Simulation summary

compound & case & functional & remark & result \\
\hline
SiO2 on Si(111) & interstitial H (charge +1; 1.4 Å into the amorphous SiO2 from the interface; nearest its centre are H at 0.0 Å, O at 1.0 Å and O at 1.8 Å) in a stack & PBEsol on HSE06 geometries & atoms' shifts narrowly missed their lab check; one small model of the interface & O 1s ΔBE due to the defect (initial state, single atom, r = 3.6 Å from the defect centre) 0.40 eV; defect-induced initial-state Si 2p binding-energy shift for one atom 3.7 Å from the defect center (lower-valued of 2 site types at that distance) 0.42 eV; change in Si 2p binding energy on introducing the defect (initial-state model, single atom, higher in value of 2 kinds of site 3.7 Å from the defect centre) 0.54 eV \\
monoclinic HfO2(001) on amorphous SiO2 & O vacancy with added N (charge +2; spin moment 1 μB; 0.3 Å into the amorphous SiO2 from the interface; nearest its centre are N at 0.0 Å, O at 1.4 Å and Si at 1.8 Å) in a stack & PBEsol on HSE06 geometries & atoms' shifts narrowly missed their lab check; one small model of the interface; includes a wider rearrangement of the stack; atoms move off their sites & O 1s ΔBE due to the defect (initial state, single atom, r = 2.9 Å from the defect centre) 0.56 eV; defect-induced initial-state O 1s binding-energy shift for one atom 3.0 Å from the defect center (lower-valued of 2 site types at that distance) 0.67 eV; change in O 1s binding energy on introducing the defect (initial-state model, single atom, higher in value of 2 kinds of site 3.0 Å from the defect centre) 0.89 eV; O 1s ΔBE due to the defect (initial state, single atom, r = 3.2 Å from the defect centre) 1.31 eV; O 1s ΔBE due to the defect (initial state, single atom, r = 3.3 Å from the defect centre) 0.65 eV; Hf 4f ΔBE due to the defect (initial state, single atom, r = 3.3 Å from the defect centre) 0.81 eV \\